Computed values

Formula	Symmetry	Case	Method	Remark	Result
β-Ga2O3	C2/m	Fe on Ga's site next to Ge on Ga's site, charge 0, spin 2, on the Ga site with 4 O at a mean 1.84 Å and the Ga site with 6 O at a mean 2.00 Å, about C1 symmetry, nucleus: Ga with 4 O at 1.81 to 1.86 Å, 3.36 Å from the atom with the most spin	PBEsol on HSE06 geometries	-	e²qQ/h for ⁶⁹Ga 17.6 MHz; spin-up minus spin-down electron count in the atom's Voronoi cell 0.007 electrons
SiH3CH3* → SiH2CH3* + H* on Si-terminated IrSi(011) (b < a < c) with 5.1 F nm⁻² preadsorbed	-	slab cell with a surface area of 1.57 nm²	optB88-vdW//rev-vdW-DF2	not checked against measurements; it may split as it lands	ΔE_rxn (species adsorbed separately) -1.39 eV
a single Ge adatom on Pt(111)	-	-	transition-state theory on PBEsol with r2SCAN+rVV10's prefactor	the same calculation in r2SCAN+rVV10 missed its lab check on barriers	site-to-site jump frequency per path along the easiest direction at 25 °C 1.5e+08 s⁻¹; site-to-site jump frequency per path along the easiest direction at 100 °C 1.1e+09 s⁻¹; site-to-site jump frequency per path along the easiest direction at 250 °C 1e+10 s⁻¹; site-to-site jump frequency per path along the easiest direction at 400 °C 3.5e+10 s⁻¹
Si–O bond cleavage in Si(GeH3)3-OH (a cluster model of SiGe) by F⁻ in aqueous solution	-	3 additional explicit H₂O, etchant at 1 mol L⁻¹, associative reaction path	B3LYP-D4/C-PCM	this method missed its lab check	Gibbs free energy increase at 25 °C between the two points that define the ωB97M-V barrier 93.7 kJ mol⁻¹
α-SiO2 (cristobalite) (101) functionalized with 4.9 NH2 groups per nm²	-	etch step (*O)3SiF + HCl(g) → (*O)2SiClF + *OH (HCl breaking the Si-O back bond), A_cell = 1.63 nm²	transition-state theory on rev-vdW-DF2//r2SCAN+rVV10	r2SCAN+rVV10 missed its lab check on barriers; a proton is already shared or passed in the adsorbed state; the surface is metastable, as it has a lower form	common logarithm of the rate coefficient in s⁻¹ for crossing the barrier from the adsorbed state at 25 °C -15.3; common logarithm of the rate coefficient in s⁻¹ for crossing the barrier from the adsorbed state at 250 °C -3.3; common logarithm of the rate coefficient in s⁻¹ for crossing the barrier from the adsorbed state at 600 °C 3.2
hcp Ru (11-23)[1-100] symmetric tilt grain boundary containing Zr	-	one impurity atom per 0.83 nm²	r2SCAN	this method missed its lab check	solute segregation energy to the lowest-energy site from a substitutional site in bulk Ru (negative if bound) -1.60 eV
Si-Si scission by F⁻(aq) (Si model cluster: SiH2(SiH3)-SiH3)	-	no additional explicit waters, 1 M etchant, associative pathway	B3LYP-D4/C-PCM	this method missed its lab check; rough, as its top isn't a saddle; with so few waters the barrier may be far off	Gibbs free energy increase at 25 °C between the two points that define the ωB97M-V barrier 54.7 kJ mol⁻¹
amorphous In-Ga-Zn oxide (In:Ga:Zn = 1:2:1)	-	O atom (bonded to 1 In and 2 Ga; 2.59 Å from the defect) at interstitial H (charge -1; as a hydroxyl; nearest metals Ga at 2.5 Å, Ga at 2.5 Å, Ga at 2.8 Å, In at 2.8 Å and In at 3.0 Å)	r2SCAN	not checked against measurements; a learned potential made the glass; it may ionize in a larger cell; metals trap two of the electrons, and in HSE06 such forms are almost never as stable as charge +1; includes a lasting rearrangement of the glass; without the cell's charged background, about 0.2 eV higher per unit of positive charge; with the core hole its sign may differ	initial-state O 1s core-level shift (CLS) from the mean O binding energy in the defect-free film 0.24 eV; O 1s BE shift (initial state only, same atom, defective minus pristine) 0.18 eV
IrF6 + Si → IrF5 + SiF reaction with all species adsorbed on Ir(100)	-	-	r2SCAN+rVV10//rev-vdW-DF2	this method puts whole depositions too far uphill	ΔE_rxn (species adsorbed separately) -3.36 eV
SiH3N(CH3)2* → N(CH3)2* + SiH3* on silicon-terminated tetragonal MoSi2(112) with 5.6 preadsorbed I/nm²	-	slab cell with a surface area of 1.24 nm²	r2SCAN+rVV10//rev-vdW-DF2	the same calculation in rev-vdW-DF2 missed its lab check on clean surfaces' barriers; the surface itself rearranges; the layer rearranges into a higher form than its reference, and a lower one may exist; the search may have missed a lower arrangement of the layer	forward activation barrier from the adsorbed reactant 1.38 eV; saddle-point energy with respect to the gaseous reactant 0.81 eV; ΔETS relative to the clean surface (gas-phase reference for both) 1.69 eV
phosphosilicate glass with one P to eight Si (modelled as Si32P4O74)	-	reaction P=O + H2 → P(H)-OH of one molecule with one P=O bond, at one 1.45 Å bond picked as typical, with the attacked P bonded to O at 1.45, O at 1.57, O at 1.58 and O at 1.58 Å, and the double bond's O to 1 P	PBE0-D3(BJ) on r2SCAN+rVV10 geometries	not checked against measurements; the glass is a bond-switching model	energy of the pre-reaction complex relative to the gas-phase molecule and the bare glass -0.13 eV
AlN (aluminum nitride)	-	complex formed by a nitrogen interstitial and yttrium incorporated on the aluminum sublattice, charge -1, atom: Y with 6 N at 2.18 to 2.83 Å, part of the defect	r2SCAN	-	QTAIM atomic charge of Y in the ground state 1.93 e